{"formula": "MgPdTe", "sg": "F-43m", "xc": "r2SCAN with spin-orbit coupling", "band gap by r2SCAN with spin-orbit coupling [eV]": 0.00}